Simulation summary

1. MnAl2AsO8 (Cmmm, No. 65), temperature: 600 K: r2SCAN+U cubic forces at classical thermal displacements percent of harmonic 19, four phonon percent of heat carrying phonons scattering 6, tunnelling percent of conductivity 5
2. Ag2CdSnTe3S (Cm, No. 8), temperature: 300 K: r2SCAN+rVV10 cubic forces at classical thermal displacements percent of harmonic 25, four phonon percent of heat carrying phonons scattering 29, tunnelling percent of conductivity 13
3. Ca2Ag3TaO6 (C2/m), at 300 K: r2SCAN meta-GGA cubic forces at classical thermal displacements percent of harmonic 19, four phonon percent of heat carrying phonons scattering 19, tunnelling percent of conductivity 4
4. copper(II) hexafluoroarsenate (Cu(AsF6)2) (P-1, No. 2), temperature: 300 K: r2SCAN+rVV10 cubic forces at classical thermal displacements percent of harmonic 15, four phonon percent of heat carrying phonons scattering 20, tunnelling percent of conductivity 17
5. KCuSe (P63/mmc, No. 194), temperature: 300 K: r2SCAN meta-GGA cubic forces at classical thermal displacements percent of harmonic 27, four phonon percent of heat carrying phonons scattering 13, tunnelling percent of conductivity 3
6. CoAs2O4 (P42/m, No. 84), temperature: 300 K: r2SCAN+U cubic forces at classical thermal displacements percent of harmonic 16, four phonon percent of heat carrying phonons scattering 12, tunnelling percent of conductivity 8
7. YAlGeO5 (Pbam, No. 55), temperature: 600 K: r2SCAN meta-GGA cubic forces at classical thermal displacements percent of harmonic 18, four phonon percent of heat carrying phonons scattering 6, tunnelling percent of conductivity 17
8. Heusler Co2FeSi, temperature: 300 K: r2SCAN meta-GGA cubic forces at classical thermal displacements percent of harmonic 14, four phonon percent of heat carrying phonons scattering 9, tunnelling percent of conductivity 1
9. Gd2TiO5 (P21/c, No. 14), temperature: 600 K: r2SCAN meta-GGA cubic forces at classical thermal displacements percent of harmonic 21, four phonon percent of heat carrying phonons scattering 15, tunnelling percent of conductivity 37
10. Ba4SiP4 (P-43n, No. 218), temperature: 600 K: r2SCAN+rVV10 cubic forces at classical thermal displacements percent of harmonic 29, four phonon percent of heat carrying phonons scattering 10, tunnelling percent of conductivity 23
11. zircon erbium orthovanadate, temperature: 300 K: r2SCAN meta-GGA cubic forces at classical thermal displacements percent of harmonic 14, four phonon percent of heat carrying phonons scattering 6, tunnelling percent of conductivity 5
12. Y2Te4O11 (C2/c), at 600 K: r2SCAN meta-GGA cubic forces at classical thermal displacements percent of harmonic 22, four phonon percent of heat carrying phonons scattering 16, tunnelling percent of conductivity 40
13. Zn2Ge2As3P (C2, No. 5), temperature: 600 K: r2SCAN meta-GGA cubic forces at classical thermal displacements percent of harmonic 24, four phonon percent of heat carrying phonons scattering 15, tunnelling percent of conductivity 2
14. Na6PbO5 (I4mm, No. 107), temperature: 300 K: r2SCAN meta-GGA cubic forces at classical thermal displacements percent of harmonic 21, four phonon percent of heat carrying phonons scattering 8, tunnelling percent of conductivity 16
15. AgHfSi2O7 (C2), at 300 K: r2SCAN meta-GGA cubic forces at classical thermal displacements percent of harmonic 14, four phonon percent of heat carrying phonons scattering 18, tunnelling percent of conductivity 14
16. zincite (zinc oxide), temperature: 300 K: r2SCAN meta-GGA cubic forces at classical thermal displacements percent of harmonic 22, four phonon percent of heat carrying phonons scattering 14, tunnelling percent of conductivity 0.00